In experiments on LiBO2 (P21/c), the formation enthalpy is -246 kcal/mol (polycrystal, 298 K, solution calorimetry).
Q: What does RPA@r2SCAN give for tetragonal LiBO2?
A: The formation energy per atom is -2.61 eV atom⁻¹.

Q: What does PBEsol give for SrIrSn intermetallic [#129]?
A: The DOS within ~0.2 eV of E_F is 0.546 states/eV per atom, the Voigt–Reuss–Hill shear modulus is 33.83 GPa, the Hill-averaged Young's modulus is 85.36 GPa, the c11 is 130.4 GPa, the c12 is 43.40 GPa and the c13 is 33.79 GPa.

Task: estimate the HSE06 result for SrCaBi2O6 (strontium calcium bismuth oxide) [#146].
Answer: average volume per atom 15.2 Å³/atom

Task: estimate the RS-DDH result for Li3AgBr3I [Cm].
Answer: calculated direct band gap 5.573 eV